{"compound": "palmierite (K2PbS2O8)", "method": "MN15-L", "theoretical bandgap energy [eV]": 5.38}